First-principles data

[HSE06 on r²SCAN geometries] amorphous InGaZnO4 (cooled at 3 K/ps), O atom (neighbours Ga at 1.81 Å (which has 4 O), Zn at 1.90 Å (4 O), In at 2.08 Å (4 O); 2.91 Å from the defect) at interstitial H (charge -1; as H on metal; nearest metals In at 1.8 Å, Ga at 2.7 Å, Zn at 2.9 Å, Ga at 2.9 Å and In at 2.9 Å) (remark: such values missed their lab check; a learned potential made the glass; usually not the lowest form at this charge; includes a lasting rearrangement of the glass): nuclear quadrupole coupling constant C_Q of ¹⁷O = 5.06 MHz, quadrupolar asymmetry parameter ηQ = 0.65
[HSE06-D3(BJ)//r²SCAN+rVV10 with a ωB97M-V cluster correction] hydroxylated α-cristobalite SiO2(101) (4.9 OH/nm², single silanols), etch step (*O)3HfF + H2O(g) → (*O)2HfF(OH)···*OH (H2O adding across the Hf-O back bond; Hf in place of the reacting Si atom), lateral cell size: 1.63 nm² (remark: not checked against measurements): ΔE_ads prior to reaction (< 0 when bound) = -1.11 eV, E(product) − E(separated reactants) = -0.36 eV